Calculated properties

| Compound | Case | Theory | Remark | Result |
|---|---|---|---|---|
| gaseous Sb(iBu)3 | - | PBE0-D3(BJ) | - | molecular dipole 0.84 D; highest occupied molecular orbital eigenvalue, ε_HOMO -6.07 eV; calculated HOMO-LUMO energy gap 5.86 eV; zero point energy 958.4 kJ/mol; S°_298 585 J/(mol K); harmonic ν̃ of the most intense IR band 3109 cm^-1 |
| an adlayer of CN on Mo(110) | 1.12 nm² cell | rev-vdW-DF2 | the surface itself rearranges; a forced packing, past saturation | adlayer formation energy per adsorbate at 8.0 nm⁻², from CH4(g), NH3(g) and H2(g) 1.16 eV |
| tetragonal (P42/nmc) HfO2 with Al on 3.12% of the cation sites and V on 3.12% of the cation sites | stress-free, one quasi-random Hf30AlVO64 cell | DFT-PBEsol | the same calculation in r2SCAN+rVV10 missed its lab check; the tetragonal cell is distorted, and is tetragonal only on average | mean static relative permittivity at constant strain 40.1; smallest principal static relative permittivity, strain-clamped 21.0; middle principal static relative permittivity at fixed strain 47.5; ε_max^S (static, largest principal value) 52.0 |
| aqueous cleavage of the B-O bond of B(OH)2-OPO(OH)2 (a cluster model of borophosphosilicate glass) by OH⁻ | associative attack at 1 molar etchant, with 3 more water molecules included explicitly | LC-ωPBE-D3(BJ)/SMD//B3LYP-D4 | this method missed its lab check; in ωB97M-V/SMD it lies below a neighboring minimum, so is no barrier from that side | ΔG of TS2 vs. separated reactants (H transfer, 25 °C) -76.3 kJ/mol |
| gaseous ReI2 | name: rhenium diiodide | binary-encounter-Bethe (BEB) theory on Hartree-Fock orbitals with an ωB97M-V threshold | not checked against measurements; Hartree-Fock's electronic state may differ from DFT's | σ_ion (total, electron impact, 10 eV) 0.317 Å²; σ_ion (total, electron impact, 12 eV) 1.81 Å²; σ_ion (total, electron impact, 15 eV) 4.73 Å²; σ_ion (total, electron impact, 20 eV) 8.73 Å²; σ_ion (total, electron impact, 30 eV) 13.0 Å²; σ_ion (total, electron impact, 50 eV) 15.4 Å² |
| OH-terminated amorphous HfO2 (6.7 OH nm⁻²) | reaction EtI → I* + C2H5* (EtI = iodoethane), in-plane cell area 1.19 nm² | optB88-vdW//r²SCAN+rVV10 | not checked against measurements; one patch of a glass that a learned potential made | ΔE_rxn (separated reactants → adsorbed products) -1.27 eV |
| zirconium replacing one host atom in the outermost plane of the ruthenium (0001) surface | - | r²SCAN+rVV10 on rescaled rev-vdW-DF2 geometries | the same calculation in rev-vdW-DF2 missed its lab check on pure metals | Zr_Ru defect formation energy with chemical potentials from solid Zr and solid Ru -1.71 eV; segregation energy ΔE_seg referenced to a like site 4.2 Å beneath the surface (negative values favour this site) -1.45 eV |
| gaseous SiHMe | name: hydrido(methyl)silicon | CCSD(T)//ωB97X-D3(BJ) | not checked against measurements | vertical IE 8.80 eV; AIE 8.39 eV; E(neutral) − E(anion) with both at the neutral equilibrium geometry 0.62 eV; vertical detachment energy of the anion 0.74 eV |
| AlB2-type niobium diboride | - | r²SCAN+SOC | not checked against measurements | ballistic conductance per unit area across the (0001) plane 1.26 ×10¹⁵ S/m²; ballistic conductance per unit area across the (10-10) plane 1.23 ×10¹⁵ S/m²; ballistic conductance per unit area across the (11-20) plane 1.24 ×10¹⁵ S/m²; ballistic conductance per unit area across the (10-11) plane 1.24 ×10¹⁵ S/m²; orientation-averaged ballistic conductance per unit area 1.24 ×10¹⁵ S/m² |
| CH2CH adsorbed on the Ni (111) facet | - | rev-vdW-DF2 | - | q_Bader(ads) -0.38 e; adsorption-induced work function shift Δφ for a surface area of 0.85 nm² per adsorbate -0.45 eV; harmonic ν_max of the adsorbate 3063 cm^-1 |
| gaseous Pt(acac)2 | 10 Pa in 100 Pa of N2, acac: acetylacetonate | unimolecular rate theory on CCSD(T)//PBE0-D3(BJ) | the same calculation in ωB97M-V missed its lab check on main-group rates | decadic logarithm of the maximum total rate coefficient for single-step unimolecular decomposition in s⁻¹ at 100 °C -20.9; decadic logarithm of the maximum total rate coefficient for single-step unimolecular decomposition in s⁻¹ at 200 °C -11.7; decadic logarithm of the maximum total rate coefficient for single-step unimolecular decomposition in s⁻¹ at 300 °C -5.7; decadic logarithm of the maximum total rate coefficient for single-step unimolecular decomposition in s⁻¹ at 400 °C -1.5; lower bound on the temperature at which the total one-step unimolecular decomposition rate reaches 0.01 s⁻¹ 385 °C |
| OH-terminated amorphous SiO2 (4.1 OH nm⁻²) | reaction O-H* + Hf(NMe2)4 → O-Hf(NMe2)3* + HNMe2 (Hf(NMe2)4 = tetrakis(dimethylamido)hafnium) at a full inhibitor layer of (3-aminopropyl)triethoxysilane (bound by APTES + H* → SiC7H18NO2* + C2H6O; 1.4 per nm²), less one molecule per cell,, 1.45 nm² periodic slab, gas held at 10 Pa | transition-state theory on HSE06-D3(BJ)//r²SCAN+rVV10 | not checked against measurements; from a constrained structure, not a true saddle; one patch of a glass that a learned potential made; the slab has a lower form; with estimated vibrations | log10(net TOF / s⁻¹) at 150 °C, without competing reactions 4.1; log10(net TOF / s⁻¹) at 250 °C, without competing reactions 4.0; log10(net TOF / s⁻¹) at 350 °C, without competing reactions 3.3 |
| gas-phase reaction P(NEt2)3 → P(NEt2)2 + NEt2 | - | a collision-limit estimate on CCSD(T)//PBE0-D3(BJ) | not checked against measurements | upper limit of log10 k∞ (k∞ in s⁻¹) at 200 °C -9.6; upper limit of log10 k∞ (k∞ in s⁻¹) at 300 °C -4.2; upper limit of log10 k∞ (k∞ in s⁻¹) at 400 °C -0.4 |
| a-InGaZnO4 (low density, 4.75 g/cc) | H atom (of a hydroxyl; nearest O at 0.970 and 2.47 Å; its O has Ga at 2.07 Å (which has 5 O), Zn at 2.15 Å (4 O), In at 2.46 Å (5 O)) at interstitial H (charge -1; as a hydroxyl; nearest metals Ga at 2.4 Å, Zn at 2.6 Å, In at 2.8 Å, Zn at 3.3 Å and Zn at 3.4 Å) | LAK on r²SCAN geometries | such values missed their lab check, which had only other elements; a learned potential made the glass; metals trap two of the electrons, and in HSE06 such forms are almost never as stable as charge +1; includes a lasting rearrangement of the glass | C_Q (e²qQ/h) of ²H 0.292 MHz; quadrupolar asymmetry 0.03 |
| a regular Si-O bond near the interface of orthorhombic Hf0.5Zr0.5O2(100) on amorphous SiO2 | 0.6 Å into the amorphous SiO2 from interface 1, total charge 0, reaction: Si-O + H2 → Si-H + H-O | RPBE + transition-state theory with a kT/h prefactor | one path at one site in one model; may include a change elsewhere in the stack; not checked against measurements | common logarithm of the forward rate coefficient in s⁻¹, with zero-point correction, at 125 °C -23.3; common logarithm of the forward rate coefficient in s⁻¹, with zero-point correction, at 400 °C -8.3; log10 k_−1 (k_−1 in s⁻¹, reverse step, ZPE-corrected) at 125 °C 6.4; log10 k_−1 (k_−1 in s⁻¹, reverse step, ZPE-corrected) at 400 °C 9.3 |
| electron-attachment-induced SiH3 loss from gas-phase Sb(SiH3)2 giving Sb(SiH3)⁻ | - | CCSD(T)//ωB97X-D3(BJ) | not checked against measurements | 0 K thermochemical threshold energy 0.64 eV |